When the (001) surface of MnFe₂PtB₂ (manganese iron platinum boride) in No. 109 is calculated with r2SCAN, the surface energy is 2.11 J/m2.